r2SCAN predicts that tetragonal MgPd9Sb2 (P4/mmm) has a ρλ along the worst axis of 43.7 ×10⁻¹⁶ Ω m². HSE06 predicts that orthorhombic Tl2VI2Br4 (Immm) has a maximum magnitude of the atomic-sphere moment μ(V) of 1.06 μB. r²SCAN+rVV10 predicts that C10H6CuN4NiS4 (P42/mmc) has a NN C–H separation of 1.07 Å, a NN C–N separation of 1.33 Å, a NN C–S separation of 1.71 Å, a NN Cu–N separation of 2.01 Å and a NN Ni–S separation of 2.15 Å. r²SCAN+rVV10 predicts that C12H14MoO3Si (P-1) has an E above hull of 300 meV atom⁻¹, a cohesive energy E_c of 4.92 eV per atom and a mass density of 1.69 g/cm³. r2SCAN predicts that cubic Nb2WMn (Fm-3m) has an average net Bader charge per Nb atom of 0.61 e, an average net Bader charge per W atom of -1.02 e and an average net Bader charge per Mn atom of -0.20 e. r2SCAN predicts that tetragonal RbInH4 (I41/a) has a m_e* (DOS) of 0.54 m_0, an effective density of states for electrons at T = 300 K of 9.9e+18 cm^-3, an energy separation to the next conduction band of 0.01 eV, an effective mass of a hole (m*_h) of 1.3 m_0, a m*_DOS,h of 3.2 m_0 and a valence-band effective DOS at 300 K of 1.4e+20 cm^-3. r²SCAN+U predicts that FeMoO4 (C2) has a ΔH_f of -1.82 eV per atom. Experimentally, FeMoO4 (phase not stated) has a formation enthalpy of -1075 kJ/mol (298 K). r²SCAN+rVV10 predicts that C10H24BrN2NaO5 (C2) has a m_h* along b of 9.9 m_0.